Computed values

## TiNbSiC [P63mc]
r2SCAN meta-GGA results
volume: 13.3 Å³ per atom

## TaAu3 intermetallic [Pmmm]
r2SCAN meta-GGA results
density of states within about 0.2 eV of the Fermi energy: 0.555 states/eV per atom
⟨vF⟩: 5.497 10⁵ m/s
polarization-averaged intraband plasma energy: 5.640 eV
direction-averaged ρλ: 10.66 10⁻¹⁶ Ω m²
energy difference ΔE with respect to the P4/mmm phase: 71.66 meV/atom

## ordered Cs0.5K0.5Br [Fm-3m], lattice parameters set to RbKBr2 values
HSE06+BSE results
refractive index at 589 nm including excitonic effects: 1.940

## GaAl3As2PSb [Pm], -1% biaxial strain in the (001) plane
DFT (PBEsol) results
volume: 23.3 Å³ per atom

## Ti2ZrZn intermetallic [P4mm]
r2SCAN meta-GGA results
ρ_calc: 5.859 g cm⁻³
nearest-neighbor distance averaged over all atoms: 2.815 angstrom
lattice constant a: 3.043 angstrom
c-axis length: 7.724 angstrom
avg. 1NN shell distance (Ti site): 2.958 angstrom

## YScIn2N4 [P4/mmm], +1.2% biaxial strain in the (001) plane
MS-PBEl results
volume: 13.4 Å³ per atom

## ordered CdS0.2Se0.8 [R3m]
r2SCAN meta-GGA results
calculated minimum direct band gap: 1.054 eV

## Zr2AuAg intermetallic [P4mm]
r2SCAN meta-GGA results
resistivity ρ at 300 K: 16.7 uOhm cm